First-principles data

| formula | case | functional | remark | partial charge of the attacked indium from Bader analysis [e] | QTAIM charge of the leaving O atom [e] | Bader charge q of the O from the incoming molecule [e] | net Bader charge on the transferring H [e] |
|---|---|---|---|---|---|---|---|
| In2O3 with an amorphous structure | reaction In-O + H2O → In-OH + H-O of one molecule with one In-O bond, transition structure for attack on a 2.02 Å bond picked for a low-energy TS, target In 6-fold coordinated by O, leaving O 3-fold by In at 98° and 138° to the bond | r²SCAN+rVV10 | a learned potential made the glass; other bonds change too; the attacked bond doesn't fully break | 1.93 | -1.34 | -1.28 | 0.65 |
| InGaZnO4 with an amorphous structure | reaction In-O + H2O → In-OH + H-O of one molecule with one In-O bond, at one 2.27 Å bond picked as typical, with the attacked In bonded to 6 O, and the leaving O to 2 Ga, 1 Zn and 1 In at angles of 95°, 96° and 96° to the bond, at the transition state | r²SCAN+rVV10 | a learned potential made the glass; other bonds change too; the attacked bond doesn't fully break; a higher saddle may lie on the way | 1.96 | -1.29 | -1.33 | 0.62 |